Crystal, System, Functional, Remark, Average H–Si ICOHP of added H bonded to 1 Si [eV], "avg. H-Si bond order from ICOBI, added H on 1 Si"
"4H-SiC(0001), with one H on each top Si atom, after adsorbing 6.1 HCl per nm²", 0.98 nm² cell, r2SCAN+rVV10, "a rebuilt layer, which a real surface needn't reach; from a provisional projection; on the hexagonally stacked one of this polytype's two terraces", -6.45, 0.86